bare, unpassivated (110) NiAl, Sn atom (in ClSn; bonded to Cl, and to Ni of the surface) of reacted SnCl4 (split into Cl3Sn (on Al and Ni) and Cl (on Al and Ni)), 1.08 nm⁻² coverage by r2SCAN+rVV10 (remark: other products may be lower) → d(Sn–Cl) 2.68 Å, length of the Sn-Ni bond to the substrate 2.59 Å, Δz above the uppermost heavy atom of the adsorbate-free surface 2.4 Å